Simulation summary

Task: estimate the r2SCAN result for Eu1 Ga1 Ge1 H1 (No. 156).
Answer: elongation of the Wulff polyhedron 1, equilibrium morphology flatness 1.2, percentage of total facet area from the dominant form in the equilibrium morphology 37 %, weighted surface energy γ̄ (Wulff shape) 0.88 J/m², E_form (5 nm NP) -0.482 eV/atom and Wulff crystal sphericity 0.94